Computed values

crystal  system  theory  remark  result
the aqueous cleavage of the Ge-H bond of Ge(OH)3-H by F⁻  3 further explicit waters, etchant at 1 mol/L, an alternative to the lowest path found, associative path  DLPNO-CCSD(T)/CBS//B3LYP-D4 plus ωB97M-V/SMD solvation  this method missed its lab check; ωB97M-V's barriers for Ge and SiGe are far above those from measured etch rates  Gibbs energy barrier at 25 °C (largest rise from the reactants or any minimum reached first) 171.8 kJ/mol
the aqueous cleavage of the Hf-O bond of Hf(OH)3-OZr(OH)3 (a cluster model of doped or mixed HfO2) by HF  3 further explicit waters, etchant at 1 mol/L, a path on which the metal first binds the new group  ωB97M-V/C-PCM//B3LYP-D4  this method missed its lab check; the metal has fewer neighbors than in many solids, so may react far more easily than its film; the metal may hold too few waters; ωB97M-V's barriers on metals are below measured ones; forms with a further bridge, which can be much lower, were left out  Gibbs energy barrier at 25 °C (largest rise from the reactants or any minimum reached first) 107.6 kJ/mol; log10 of the Eyring rate per bond in s⁻¹ (25 °C, 1 mol/L of etchant) -6.1
splitting of SiH3-OH at its Si-O bond by HF2⁻ dissolved in water  3 additional explicit water molecules, 1 M etchant, associative pathway, not the lowest path found  r²SCAN-D4/SMD//B3LYP-D4  this method missed its lab check; rough, as a constrained structure stands in for a saddle  Gibbs energy barrier at 25 °C (largest rise from the reactants or any minimum reached first) 68.5 kJ/mol
HBr attack on a GaCl2(H2O)-SbH2 cluster representing GaSb with Ga–Sb bond rupture in aqueous medium  route starting with metal binding of the new group, in 1 M pre-associated etchant with 3 extra explicit solvent waters  PBE0-D3(BJ)/SMD//B3LYP-D4  this method missed its lab check; the metal has fewer neighbors than in many solids, so may react far more easily than its film; the metal may hold too few waters; ωB97M-V's barriers on metals are below measured ones  Gibbs energy barrier at 25 °C (largest rise from the reactants or any minimum reached first) 71.7 kJ/mol; log10 of the Eyring rate per bond in s⁻¹ (25 °C, 1 mol/L of preassociated etchant) 0.2
Si-Si bond cleavage in Si(SiH3)(OH)F-SiH3 (a cluster model of silicon) by HF2⁻ in aqueous solution  3 additional explicit water molecules, 1 M etchant, associative pathway, not the lowest path found  ωB97M-V/C-PCM//B3LYP-D4  this method missed its lab check  Gibbs energy barrier at 25 °C (largest rise from the reactants or any minimum reached first) 51.7 kJ/mol
Si-Si bond cleavage in SiH2(SiH3)-SiH3 (a cluster model of silicon) by H2F3⁻ in aqueous solution  3 additional explicit water molecules, 1 M etchant, associative mechanism  LC-ωPBE-D3(BJ)/SMD//B3LYP-D4  this method missed its lab check  Gibbs energy barrier at 25 °C (largest rise from the reactants or any minimum reached first) 115.8 kJ/mol; log10 of the Eyring rate per bond in s⁻¹ (25 °C, 1 mol/L of etchant) -7.5
wet-etch step in which aqueous H2O2 breaks the Ge-O bond of the GeO2 cluster model Ge(OH)F2-OGe(OH)3 while keeping its own O-O bond  3 additional explicit water molecules, 1 M etchant, associative mechanism  LC-ωPBE-D3(BJ)/SMD//B3LYP-D4  this method missed its lab check  Gibbs energy barrier at 25 °C (largest rise from the reactants or any minimum reached first) 35.8 kJ/mol; log10 of the Eyring rate per bond in s⁻¹ (25 °C, 1 mol/L of etchant) 6.5
aqueous cleavage of the Si-Si bond of Si(NH2)3-SiH3 (a cluster model of silicon-rich nitride) by HF  3 additional explicit water molecules, 1 M etchant, associative pathway, not the lowest path found  r²SCAN-D4/SMD//B3LYP-D4  this method missed its lab check  Gibbs energy barrier at 25 °C (largest rise from the reactants or any minimum reached first) 79.6 kJ/mol